First-principles data

Within DFT (PBEsol), Cl interstitial in a TiN(001)/amorphous HfO₂/TiN(001) stack (2.3 Å from the outermost electrode layer at interface 1, areal density 8.6×10¹³ cm⁻²) (remark: one site in one model; the defect moves or rebonds away from this site; includes a wider rearrangement of the stack; only its sign was checked against measurements) is found to have a shift of the metal/oxide barrier for electrons (positive toward higher effective work function) of 0.07 eV.

Within DFT (PBEsol), C on N's site in a stack of amorphous HfO2 and amorphous SiO2 between TiN(001) electrodes with 1.7 more O per nm² (in the electrode's outer plane at interface 1 (with the amorphous HfO2), at a site bonded to 5 Ti, 8.6×10¹³ per cm²) (remark: one site in one model; only its sign was checked against measurements) is found to have a shift of the metal/oxide barrier for electrons (positive toward higher effective work function) of -0.01 eV.